Formula & Case & Theory & Remark & Result \\
\hline
the product complex of the gas-phase abstraction WOF4 + SiH3 → WOF3 + SiH3F & doublet & r2SCAN-D4//ωB97X-D3(BJ) & not checked against measurements; strong spin-orbit coupling is left out & relative enthalpy at 298 K (vs. separated reactants) -99.2 kJ/mol \\
O vacancy in the vicinity of the a-Al$_{2}$O$_{3}$/a-HfO$_{2}$ interface & d = 5.5 Å into a-HfO$_{2}$ from interface 1, 3 Hf nearest neighbors, E$_{F}$ − E$_{V}$(a-HfO$_{2}$) = 0, O$_{2}$-molecule chemical potential & HISS & one site in one model; not checked against measurements & E$_{f}$ (q = 0) 6.74 eV \\
zincblende GaAs & H$_\text{i}$-Mg$_\text{Ga}$ pair, spin-1/2 center with charge -1, near-Cs symmetry & r2SCAN on HSE06 geometries & this charge is never the stable one; not fully relaxed & net unpaired spin on all arsenic atoms combined 0.36 electrons; net unpaired spin on all gallium atoms combined 0.38 electrons; net unpaired spin on all hydrogen atoms combined 0.23 electrons; net unpaired spin on all magnesium atoms combined 0.03 electrons \\
amorphous-phase Y$_{2}$O$_{3}$ & one He atom, most stable site in a single supercell, center 1.78 Å from the nearest unperturbed host atom, shortest guest–host distance d(He–O) = 2.42 Å & r2SCAN on r2SCAN+rVV10 geometries & not checked against measurements; a learned potential made the glass; bonds of the glass change; counted from a lower form of the glass & incorporation energy E$_{inc}$ (free-gas reference, negative means bound) 0.30 eV \\